Calculated properties

C1 Hf2 N3 Ti2 in Pmm2 (+1.8% shear, axes [010] and [001]) was studied in DFT (PBE), where its D(E) averaged from about 0.2 eV below to about 0.2 eV above E_F equals 0.369 states/eV per atom, its strain energy E_s equals 1.583 meV/atom and its shear stress σ_s equals 2.607 GPa. Ag1 Al3 in Cmmm (uniaxial strain ∥ [010]: +0.8%) was studied in DFT (PBEsol), where its D(E) averaged from about 0.2 eV below to about 0.2 eV above E_F equals 0.349 states/eV per atom. Within DFT (PBEsol), Ag1 Al2 Cu1 in P-6m2 (+3% biaxial (10-10) strain at constant perpendicular cell length) is found to have a D(E) averaged from about 0.2 eV below to about 0.2 eV above E_F of 0.267 states/eV per atom, a strain energy E_s of 20.80 meV/atom and a mean in-plane stress (negative in compression) of 6.843 GPa. hcp Sc in P63/mmc (+0.75% biaxial strain in the (10-10) plane) was studied in DFT (PBEsol), where its D(E) averaged from about 0.2 eV below to about 0.2 eV above E_F equals 1.959 states/eV per atom, its mean magnitude of the group velocity on the Fermi surface equals 2.383 10⁵ m/s, its strain energy E_s equals 1.084 meV/atom and its mean in-plane stress (negative in compression) equals 0.837 GPa.